Simulation summary

B_Si at the a-Ni0.50Si0.50/Si contact (plane 2, site 1, 4 Si neighbours, sample 4) was studied in r²SCAN, where its V_doped − V_undoped equals -11.1 Å3, its residual energy E_res after removing the dopant equals 0.0016 eV and its magnitude of the residual volume change after removing the dopant equals 0.083 Å3.
Within r2SCAN (our DFT code, free layers: 3, k points: 12, layers: 6, spin orbit: False), oxygen on a monolayer of Ti on Re(0001) at +3% strain is found to have an Ead of O at 1/4 ML coverage of -6.83 eV.
Within BEEF-vdW (VASP), O adsorbed on monolayer Cu on Ru(0001) under +3% strain is found to have an Ead of O at 1/4 ML coverage of -1.75 eV, a differential Ead of O (θ from 1/4 to 1/2 ML) of -0.74 eV and a differential Ead of O (θ from 1/2 to 1 ML) of 0.47 eV.
B for Si in plane 4 (site 1, with 4 Si as neighbours) at a contact of amorphous Ti0.50Si0.50 on Si, sample 1 was studied in r2SCAN (VASP, relaxed, k points: 4), where its segregation energy with respect to a bulk site equals -0.81 eV, its change in electron barrier height (ΔΦB,n) equals 0.587 eV and its V_doped − V_undoped equals -11.7 Å3.